* one helium atom introduced into the amorphous TiN structure, in one cell, at the highest saddle of the easiest endless path, with nearby atoms N 1.96, N 2.01, N 2.13, Ti 2.14, Ti 2.16, Ti 2.17 Å away: r2SCAN (remark: a learned potential made the glass) imaginary vibrational frequency of He in the fixed host (lowest of three modes) 415 cm⁻¹, vibrational frequency of He in the fixed host (middle of three modes) 619 cm⁻¹, vibrational frequency of He in the fixed host (highest of three modes) 873 cm⁻¹